Computed values

We ran GGA-PBEsol on the (11-20) surface of Ca4Ag2InGa (space group R-3m) (10.4 Å film) and found that its electron work function is 3.15 eV.

We ran r²SCAN on the neutral Zn vacancy (VZn) (site 1 of 4) in CaSc₂Zn₉ (space group C2/m) (supercell of 36 atoms) and found that its average DOS within approximately ±0.4 eV of the Fermi level is 0.558 states/eV per atom.

When Al₂CaPtZn (space group I4mm) is calculated with SevenNet-l3i5 (machine-learned potential), the formation energy per atom is -0.71 eV/atom.

When the neutral S vacancy (VS) (next to 3 Cr and 1 In) in AuCr₄InS₈ (space group F-43m) (supercell of 28 atoms) is calculated with GGA-PBEsol, the average DOS within approximately ±0.4 eV of the Fermi level is 0.218 states/eV per atom, the spin polarization ratio near the Fermi energy is 78.97 %, the total magnetization of the cell is 23.93 μB and the largest single-site spin moment (m_max) is 2.811 μB.

When a Cd-on-Sb substitution (CdSb) in paraelectric antimony sulphoiodide (substituted fraction x = 1/8) is calculated with MACE-MPA-0 (machine-learned potential) (remark: doubtful: it includes the strain energy of another functional's geometry), the substitution energy E_sub is 0.09 eV.

We ran r²SCAN on Mn substituting for Fe in FePt2Ni (space group P4/mmm) (1 in 8) and found that its substitution energy E_sub is -0.82 eV.

When Co₃Ni₅Ti (space group Imm2) is calculated with SevenNet-0 (machine-learned potential), the formation energy per atom is -0.15 eV/atom.

When an isolated sheet of F₂O₃Te₂ (space group P-1) (2-layer) is calculated with rVV10, the VBM depth below vacuum is 7.50 eV.

When a Hf-on-Ti substitution (HfTi) (next to 4 Co, 6 Ti and 4 W) in Co₃Ti₄W (space group P4/mmm) (substituted fraction x = 1/16) is calculated with BEEF-vdW (remark: doubtful: it includes the strain energy of another functional's geometry), the substitution energy E_sub is 0.34 eV.

When a Fe-on-Si substitution (FeSi) in akimotoite (magnesium metasilicate) (substituted fraction x = 1/14) is calculated with r²SCAN (remark: doubtful), the calculated max. energy gap near EF is 2.636 eV and the calculated E_LUMO − E_HOMO is 0.000 eV. Measurements on undoped MgSiO3 (enstatite, Pbca) find a band gap of 8.8 eV (300 K, normal-incidence specular reflectance).

When a (101) slab of S₄ScY₄ (space group I4/m) (9.1-Å-thick slab) is calculated with PET-MAD-S 1.6 (machine-learned potential), the surface energy σ is 1.24 J/m².

We ran HSE on the (101) surface of alpha-TeO2 (space group P41212) (4.1 Å film) and found that its electron affinity (EA) is 3.32 eV.

We ran vdW-DF-cx on Y4Si5Ge (space group C2/m) (remark: doubtful: it includes the strain energy of another functional's geometry) and found that its formation energy per atom is -0.80 eV/atom.

When a Ta-on-Hf substitution (TaHf) (next to 4 C and 2 N) in CHf₂N₂Nb (space group I4mm) (substituted fraction x = 1/10) is calculated with r²SCAN, the substitution energy E_sub is 0.93 eV.

When the neutral Zr vacancy (VZr) (next to 12 Mn and 4 Zr) in GaMn₈Zr₃ (space group P3m1) (pure-element reservoirs, 36-atom supercell) is calculated with HSE (remark: doubtful: it includes the strain energy of another functional's geometry), the E_f is -2.96 eV.

When Al substituting for Pt in PtNi3 (space group Cmmm) (1 in 8) is calculated with MACE-MPA-0 (machine-learned potential), the substitution energy E_sub is -1.44 eV.